Computed values

## amorphous InGaZnO4 (cooled at 270 K/ps), O atom (bonded to 1 Ga and 2 Zn; 3.80 Å from the defect) at an O vacancy holding two H (charge +2; as one H on metal and a hydroxyl; the missing O was bonded to 1 In, 1 Ga and 2 Zn; nearest metals Ga at 1.8 Å, Zn at 2.1 Å, In at 2.3 Å, Zn at 2.5 Å and Zn at 3.3 Å)
HSE06 on r2SCAN geometries results
remark: such values missed their lab check; a learned potential made the glass
quadrupole coupling C_Q of ¹⁷O: 4.46 MHz